At the EAM (force field) level, NiAg2 (Immm, no. 71) shows an incompressibility of 119 GPa.
According to DFT-PBE, ordered Sn0.5Ge0.25Si0.25O2 (C2, no. 5) has an electron effective mass m* of 0.49 m0.